DFT results

low-density a-InGaZnO4 (ρ = 4.75 g/cm³), Zn atom (bonded to 4 O at 1.92 to 2.05 Å), quenched structure 6, no defects by DFT (r2SCAN) (remark: such values missed their lab check; a learned potential made the glass) => ⁶⁷Zn quadrupole coupling C_Q (eQV_zz/h) 21.1 MHz, η (EFG) 0.65